formula  symmetry  system  theory  remark  result  lab value
M'-lutetium tantalate  P2/c, no. 13  Hf-on-Lu substitution (Hf_Lu), 1 in 4  PBEsol  -  substitution energy 1.97 eV  -
Li2SrGeS4  I-42m, no. 121  (1 0 0)-oriented surface, 13.0 Å film  PBEsol  -  IP 6.41 eV  -
Cs3Rb2I5  -  (100) film, about 8 Å thick ({211} on the underlying cubic axes), with Tl for the outermost Cs  HSE06  -  calculated VBM–CBM gap 2.96 eV  -
SrBiF5  C2/c  (010) surface, 8.0 Å film  r2SCAN  -  IP 6.39 eV  -
MgCd2  Fmmm, no. 69  -  r2SCAN  -  average volume per atom 21.1 Å3/atom  -
ilmenite-type zinc metatitanate  R-3, no. 148  Au-on-Zn substitution (Au_Zn), 1 in 8  r2SCAN+D3(BJ)-ATM  -  net spin magnetization integrated over the cell 1 μ_B; highest spin moment of any atom 0.494 μ_B  -
Bi5SbTe8S  Cm, no. 8  -  MACE-MPA-0+D3(BJ) (machine-learned potential)  -  G_VRH 17.70 GPa; polycrystalline Young's modulus (Hill) 45.95 GPa; highest Γ-point phonon frequency of the simulation cell 202.3 cm^-1; enthalpy of mixing ΔH_mix from the Cm end members Bi5SbTe9 and Bi5SbS9 12.69 meV per atom; Poisson's ratio (Voigt–Reuss–Hill average) 0.298  -
Ru4FeGa5  P4/mmm  (110) surface, 8.4 Å film  HSE06  doubtful  workfunction 4.71 eV  -
Ti2VC3  I4/mmm, no. 139  N-on-C substitution (N_C) (next to 5 Ti and 1 V), 6.67% N  BEEF-vdW  -  N(E) within ~0.4 eV of EF 0.404 states/eV per atom  -
GaAl3AsSb3  P3m1, no. 156  neutral antisite Sb on the As sublattice (Sb_As), 32-atom cell, from the pure elements  PBEsol  -  formation energy E_f 0.25 eV  -
HfTiGe2O8  Imm2, no. 44  neutral antisite Ti on the Ge sublattice (Ti_Ge) (site 2 of 2), 24-atom cell  LC-ωPBE  -  calculated largest energy gap near the Fermi level 9.214 eV; calculated energy of the lowest unoccupied state relative to the highest occupied state 9.214 eV  -
Cs2SrZn2Se4  C2/m, no. 12  (0 1 0)-oriented surface, 6.3 Å film  PBEsol  -  electron affinity χ 2.77 eV  -
Sr2MgAu  P4/mmm, no. 123  (1 1 0)-oriented surface, 13.4 Å film  r2SCAN  doubtful  N(E) within ~0.2 eV of EF 0.904 states/eV per atom  -
chalcopyrite-type zinc tin antimonide  -  -  PBEsol+D3  doubtful: it includes the strain energy of another functional's geometry  formation energy per atom 0.00 eV per atom  -
MgPd4Sn2  R-3m, no. 166  Ni-on-Pd substitution (Ni_Pd) (5-fold site), 1 in 16  r2SCAN+rVV10  -  substitution energy 0.97 eV  -
TiIr2In  P4/mmm  -  mBEEF  doubtful: it includes the strain energy of another functional's geometry  formation energy per atom -0.58 eV per atom  -
KBaSb  P31m, no. 157  neutral vacancy on the Ba sublattice (V_Ba), 27-atom cell  r2SCAN  doubtful: the moment doesn't fit the electron count, so bands are partly filled on this k-mesh  net spin magnetization integrated over the cell 1.216 μ_B; highest spin moment of any atom 0.378 μ_B  -
Pb3Cd4S5Se2  P1, no. 1  Sn-on-Pb substitution (Sn_Pb) (site 3 of 3), 1 in 6  PBEsol  -  calculated largest energy gap near the Fermi level 0.596 eV; calculated energy of the lowest unoccupied state relative to the highest occupied state 0.596 eV  -
RhPt2Cu8  C2/m  (001) surface, 11.1 Å film  vdW-DF-C09  doubtful: it includes the strain energy of another functional's geometry  surface energy per unit area 2.53 J/m²  -
TiCoAs  Pnma, no. 62  (0 1 0)-oriented surface, 7.3 Å film  HSE06  -  calculated VBM–CBM gap 0.00 eV  -
CoSbS (cobalt antimony sulfide)  P2_1/c, no. 14  -  r2SCAN  -  unit-cell parameter a 6.028 Å; b-axis lattice constant 5.814 Å; cell length c 6.036 Å; theoretical density 6.938 g/cm³; mean NN distance 2.352 Å; conventional-cell β 105.7 °  CoSbS (paracostibite, Pbca): density = 6.9 g/cm³ (natural mineral, measured density)
Ca4Cd3CuO8  I4/mmm  -  MACE-MPA-0 (machine-learned potential)  doubtful: the cell and its end members may not have kept one structure  enthalpy of mixing ΔH_mix from the P4/mmm end members CaCuO2 and CaCdO2 5.455 meV per atom  -
MgY2Ag  P4/mmm, no. 123  -  OFR2  doubtful: it includes the strain energy of another functional's geometry  formation energy per atom -0.20 eV per atom  -
In5GaP4As2  P3m1  -  r2SCAN0  -  calculated largest energy gap near the Fermi level 1.885 eV; calculated energy of the lowest unoccupied state relative to the highest occupied state 1.885 eV  -
V4W5  C2/m, no. 12  (0 0 1)-oriented surface, 19.5 Å film  r2SCAN+rVV10  doubtful: it includes the strain energy of another functional's geometry  surface energy per unit area 4.16 J/m²  -
SrIr2Si2  I4/mmm, no. 139  neutral vacancy on the Si sublattice (V_Si), 45-atom cell  PBEsol  -  N(E) within ~0.4 eV of EF 0.343 states/eV per atom  -
Ba2MgAu4Si3  P-4m2, no. 115  neutral vacancy on the Si sublattice (V_Si) (4-fold site), 40-atom cell, from the pure elements  r2SCAN  -  formation energy E_f 1.01 eV  -
Ca3PClI2  P4/mmm, no. 123  -  PBEsol  doubtful  direction-averaged optical dielectric constant 5.736; static refractive index n(0) averaged over directions 2.395  -
pyrite-type lead dioxide  Pa-3, no. 205  (1 1 0)-oriented surface, 5.7 Å film  HSE12s  -  calculated min. direct gap 1.080 eV  -
CaPdAlSi2  I-4m2  As substituting for Si, 1 in 18  TM  -  N(E) within ~0.4 eV of EF 0.225 states/eV per atom  -
HfPdAu2  Pmmn, no. 59  neutral vacancy on the Au sublattice (V_Au), 32-atom cell, from the pure elements  PBEsol  -  formation energy E_f 1.82 eV  -
Hf3Sn2S3Se7  P3m1  -  DSH  -  calculated largest energy gap near the Fermi level 1.651 eV; calculated energy of the lowest unoccupied state relative to the highest occupied state 1.651 eV  -